Simulation summary

The (001) surface of InZr2S4 (space group P2/m, No. 10) was studied in r²SCAN (remark: on (001), next to In), where its energy of NH3's fragments side by side in r2SCAN equals 1.06 eV. Within the study of a defect (r2SCAN, against HSE06's band edges, with one trapped carrier's self-interaction removed), Ta on Si's site in Zn2SiO4 (space group Pbca) is found to have a defect's formation energy in mid-gap, under the growth that favours it of 0.19 eV. Within r²SCAN, CaAlSiO4F (space group C2/c, No. 15) is found to have a net moment of 0.0 μB/atom. Within r2SCAN+rVV10, the (01-11) surface of TmAgTe2 (space group P3m1) (remark: may be polar) is found to have a surface energy of 0.5 J/m2. The (11-20) surface of Zn3InGaO6 (space group R3m, No. 160) was studied in r²SCAN, where its adsorption energy of whole H2 in r2SCAN equals -0.12 eV. Within r²SCAN, Mg2In (space group P-62m, No. 189) is found to have a bulk modulus of 46 GPa. Ba3Nb2O2(PO4)4 (space group P-1, No. 2) was studied in r²SCAN, where its energy of formation equals -2.9 eV/atom. Zr3TlC2 (space group P6_3/mmc, No. 194) was studied in r²SCAN, where its density equals 8.31 g/cm³, its energy above competing phases equals -15 meV/atom, its cohesive energy equals 6.60 eV/atom and its states at Fermi level equals 0.26 per eV per atom.